Calculated properties

Formula	System	Theory	Remark	Result
CH3-terminated amorphous SiO2 (4.1 Si-CH3 nm⁻²)	N atom (in a molecule with no bond to the surface; bonded to 2 C and Zr; one of 3 alike) of intact adsorbed ZrCp(NMe2)3, surface concentration Γ = 0.69 nm⁻²	r2SCAN ΔSCF on r2SCAN+rVV10 geometries	not checked against measurements; one small patch, and a learned potential made the glass	core-level N 1s binding-energy shift (relative to N bonded to 2 C and Zr in gaseous ZrCp(NMe2)3) -0.53 eV; initial-state part of the N 1s shift (relative to N bonded to 2 C and Zr in gaseous ZrCp(NMe2)3) 0.16 eV; final-state (screening) part of the N 1s shift (relative to N bonded to 2 C and Zr in gaseous ZrCp(NMe2)3) -0.69 eV
gas-phase dissociation dmbd → CH3C(CH2)CCH2 + CH3	parent molecule: 2,3-dimethyl-1,3-butadiene	PBE0-D3(BJ)//ωB97X-D3(BJ)	not checked against measurements	bond dissociation energy at 0 K 3.71 eV
Cl substituting for Ti at the coincidence interface of C54 TiSi2(001) with Ru(0001)	one solute atom per 0.79 nm², matched at 1:3 surface cells, rotated by 29.9°, Ru strained by 2% and 1.4%, with a the shortest axis and c the longest	DFT-r2SCAN	not checked against measurements; an idealized interface, with no sites tried inside the Ru; the conductor would break within itself first	free-surface segregation energy from a substitutional site in bulk TiSi2 (negative if bound) (solute on the Ru fracture surface) -6.50 eV
Zn/Ti co-substituted wurtzite Al0.75Sc0.25N with cation-site fractions of 8.33% Zn and 8.33% Ti	zero stress, single Al28Sc12Ti4Zn4N48 SQS, monodomain state	DFT-PBEsol	not checked against measurements	piezoelectric constant e33 2.59 C/m²; piezoelectric constant e31 -0.69 C/m²; piezoelectric constant e15 -0.24 C/m²; piezoelectric constant e31,f of a clamped film -2.45 C/m²
HfO2 (Pca2₁) doped with Si at 6.25% of the cation sublattice	Hf30Si2O64 SQS (one configuration), (001) film, in-plane strain 0% biaxial, single domain, long axis labelled 1, polarization axis labelled 3 with its sense taken from the fluorite parent	DFT-PBEsol	not checked against measurements	piezoelectric constant d33,f of a clamped film (along its normal) -4.82 pm/V
Al on Ta's site in a stack of monoclinic HfO2(001) between TaN(001) electrodes	interface 1, electrode-side interfacial plane, coordination 4 N + 1 O, 7.5×10^13 cm^-2	DFT-PBEsol	one site in one model; includes a wider rearrangement of the stack; not checked against measurements	formation energy at the electrode's Fermi level (against fcc Al and bcc Ta) 0.18 eV
one gold atom on free-standing monolayer 1H-MoS2 with oxygen in place of one sulfur of the upper face	-	RPBE on r2SCAN+rVV10 geometries	the same calculation in r2SCAN+rVV10 missed its lab check	binding energy (at its deepest site, against the free atom, positive if bound) 0.32 eV; energy relative to the free atom (at the transition state for passing through) 6.26 eV; energy relative to an adatom on the pristine sheet (at its deepest site) 0.01 eV; energy relative to an adatom on the pristine sheet (at the transition state for passing through) 6.59 eV
gas-phase dissociative electron attachment e⁻ + Rh(NMe2) → Rh + NMe2⁻	-	B2GP-PLYP-D3(BJ)//ωB97X-D3(BJ)	not checked against measurements; a ground state's spin is unsure; an atom's spin-orbit lowering may be too small	thermochemical threshold energy at 0 K 1.74 eV
gaseous RuOCl4⁻	doublet, anion of: tetrachlorooxoruthenium	ωB97X-D3(BJ)	-	Hirshfeld charge on the Ru atom 0.54 e; Hirshfeld charge on the O atom -0.24 e; least positive Hirshfeld charge on one Cl atom -0.39 e; most positive Hirshfeld charge on one Cl atom -0.26 e; Hirshfeld spin population on the Ru atom 0.58; Hirshfeld spin population on the O atom 0.38
aqueous GeH2(OH)-TeGeH3 + H3PO4 reaction (Ge–Te cleavage, GeTe cluster model)	microsolvated by 3 additional H2O, c(etchant) = 1 mol/L, direct path without an adduct	PBE0-D3(BJ)/SMD//B3LYP-D4	this method missed its lab check; the change with temperature is unreliable; the vibrations don't confirm a saddle	log10 of the Eyring rate per bond in s⁻¹ (80 °C, 1 mol/L of etchant) 0.5; log10 of the Eyring rate per bond in s⁻¹ (160 °C, 1 mol/L of etchant) 0.7
Ir80C20 (amorphous)	liquid-quenched	DFT-PBEsol	some light atoms bonded to each other; not fully relaxed; a learned potential made the glass	shortest distance from C to the nearest C 1.42 Å; shortest distance from C to the nearest Ir 1.92 Å; shortest distance from Ir to the nearest Ir 2.46 Å
reaction of H2O2 with Si(OH)(AsH2)(SiH3)2 in water to give H2O and Si(OH)(AsH2)(SiH3)(OSiH3)	solutes in molecular (undissociated) form, 1 M in pure water, implicit solvation only	PBE0-D3(BJ)/SMD//B3LYP-D4	checked against only a few measurements	Gibbs energy of reaction at 25 °C -494.9 kJ/mol
aqueous cleavage of the Si-Si bond of Si(OSiH3)(SiH3)(OH)-SiH3 (a cluster model of silicon with oxygen) by HF2⁻	3 additional explicit H₂O, etchant at 1 mol L⁻¹, associative reaction path	r2SCAN-D4/SMD//B3LYP-D4	this method missed its lab check	Gibbs energy barrier at 25 °C (largest rise from the reactants or any minimum reached first) 48.4 kJ/mol; log10 of the Eyring rate per bond in s⁻¹ (25 °C, 1 mol/L of etchant) 4.3
oxygen vacancy (V_O) close to the interface between amorphous Al2O3 and amorphous InGa3Zn2O8	1.2 Å from interface 1 on the amorphous Al2O3 side	TASK	one site in one model; shallow levels aren't counted; a nearby site is lower; a lower state of another sort isn't counted; includes a wider rearrangement of the stack; a lower structure may be missing	stable charge with the Fermi level at the VBM of amorphous InGa3Zn2O8 2 e; stable charge with the Fermi level at the CBM of amorphous InGa3Zn2O8 0.00 e
surface-hydroxylated α-Al2O3(0001) with bridge-bonded OH at an areal density of 15.3 nm⁻²	band of the C-C stretch of CH bonded to two C (the higher in wavenumber of 2 such; one mode per cell) at the reacting site after the step O-H* + Hf(MeCp)2Me(OMe) → O-Hf(MeCp)2(OMe)* + CH4, 1.4 nm² per periodic cell	DFT-PBEsol	the product may have lower forms	mean length of the stretching bonds 1.389 Å
gaseous Mo(OSiH2OSiH2OH)(N(CH3)2)3	-	ωB97X-D3(BJ)	-	dipole moment 4.57 D
one F atom filling a single Ni vacancy 4.2 Å beneath the Al/Ni-terminated (110) facet of NiAl	-	rev-vdW-DF2	this method missed its lab check on pure metals	substitution energy (F taken from gaseous HF minus ½ H2, Ni returned to ferromagnetic solid Ni) 1.62 eV
BaF2(111)	reaction Ba* + 2 F* + 2 Hacac(g) → Ba vacancy + Ba(acac)2(g) + 2 HF(g) at a top Ba atom (originally bonded to 7 F), 1.48 nm² cell	ωB97M-V//r2SCAN+rVV10	r2SCAN+rVV10 missed its lab check on which materials etch	overall reaction energy per atom removed 5.50 eV
Hf0.5Zr0.5O2 in the tetragonal P42/nmc phase with 6.25% titanium substitution on the cation sublattice	-2% biaxial strain relative to the polar phase's (001) plane, lowest-energy orientation for this phase, one Hf15Zr15Ti2O64 SQS cell	r2SCAN+rVV10	-	effective coordination number of Ti 4.3; mean bond length of Ti 1.894 Å; effective coordination number of Hf 6.8; mean bond length of Hf 2.129 Å; effective coordination number of Zr 6.8; mean bond length of Zr 2.139 Å
the aqueous oxidation of the Si-Si bond of Si(SiH3)2(OH)-SiH3 (a cluster model of silicon) by peracetic acid with HF	3 further explicit waters, etchant at 1 mol/L, its parts already together, an alternative to the lowest path found, one-step oxidation	ωB97M-V/SMD//B3LYP-D4	this method missed its lab check	Gibbs energy barrier at 25 °C (largest rise from the reactants or any minimum reached first) 94.2 kJ/mol
N occupying the oxygen site in a-InGaZnO4 cooled from the melt at 3 K/ps	threefold O site in the pristine host, with Zn at 1.99 Å and In at 2.03 and 2.05 Å	DFT-HSE06	a learned potential made the glass; not checked against measurements, and a related check on crystals missed; the RPA puts such levels lower in energy; one site in one model	transition level below conduction band (+1/-1) 0.98 eV
Ir(111) with 8.8 O per nm² on its terrace	etch step *IrO + *O → IrO2(g) (the Ir is an adatom, and takes O from the terrace), 1.02 nm² cell	RPBE//r2SCAN+rVV10	not checked against measurements; a higher saddle may lie on the way; a structure isn't fully relaxed; the open-shell product is less sure	overall barrier (largest rise from any state to a later one, desorption included) 1.86 eV
TaCp(NH)(CO)2 adsorbed on N-terminated ε-TaN(10-11)	-	rev-vdW-DF2	some starts fell apart, so it may be short-lived	net Bader charge on the adsorbate -2.53 e; work function change on adsorption (one adsorbate per 1.96 nm²) -0.21 eV; highest harmonic wavenumber of the adsorbate 3393 cm-1
Si	nearest-neighbor C_Si–N_i pair, charge 0, spin 1/2, about C1 symmetry, nucleus: Si with 1 N at 1.73 Å, 1 C at 1.91 Å and 1 Si at 2.37 Å, with the most spin	PBEsol on HSE06 geometries	the isotropic part lacks core polarization	isotropic ²⁹Si hyperfine coupling a -164 MHz; axial ²⁹Si hyperfine coupling b (A∥ = a + 2b) -35.7 MHz